Calculated properties

compound & system & theory & remark & thermochemical threshold E$_{th}$(0 K) [eV] \\
\hline
the gas-phase dissociative electron attachment e⁻ + Mo(NtBu)2(NH2) → Mo(NtBu)2⁻ + NH2 & - & B2GP-PLYP-D3(BJ)//ωB97X-D3(BJ) & not checked against measurements & 3.05 \\
the gas-phase dissociative electron attachment e⁻ + RuF3 → RuF2 + F⁻ & - & r²SCAN-D4//ωB97X-D3(BJ) & not checked against measurements & 0.20 \\
gas-phase ion-pair formation e⁻ + ZnEt(NCO) → Zn(NCO)⁻ + C2H5⁺ + e⁻ & - & r²SCAN-D4//ωB97X-D3(BJ) & not checked against measurements & 8.98 \\
gas-phase dissociative electron attachment e⁻ + AlH2(SiMe3) → AlH2⁻ + SiMe3 & - & B2GP-PLYP-D3(BJ)//ωB97X-D3(BJ) & not checked against measurements & 1.95 \\
gas-phase dissociative electron attachment e⁻ + EtNH2 → NH2CH2CH2 + H⁻ & parent molecule: ethylamine & B2GP-PLYP-D3(BJ)//ωB97X-D3(BJ) & not checked against measurements & 3.71 \\
the gas-phase ion-pair formation e⁻ + Fe(allyl) → Fe⁺ + allyl⁻ + e⁻ & - & ωB97M-V//ωB97X-D3(BJ) & not checked against measurements; a ground state's spin is unsure & 8.67 \\
gas-phase dissociative electron attachment e⁻ + PdCp(OH) → Pd(OH) + Cp⁻ & - & r²SCAN-D4//ωB97X-D3(BJ) & not checked against measurements; a ground state's spin is unsure & 0.89 \\
gas-phase ion-pair dissociation e⁻ + CH$_{2}$NH$_{2}$ → NH$_{2}$CH⁺ + H⁻ + e⁻ & parent molecule: aminomethyl radical & ωB97M-V//ωB97X-D3(BJ) & not checked against measurements & 10.54 \\